Computed values

crystal	space group	functional	electrons per atom (filled shells, Sc 3d)	band centre from the Fermi level (filled shells, Sc 3d) [eV]	electrons per atom (filled shells, Ti 3d)	band centre from the Fermi level (filled shells, Ti 3d) [eV]	electrons per atom (filled shells, Zn 3d)	band centre from the Fermi level (filled shells, Zn 3d) [eV]
ScTi2ZnN	P4/mmm	r²SCAN	2.0	-2.10	2.9	-1.82	9.9	-7.01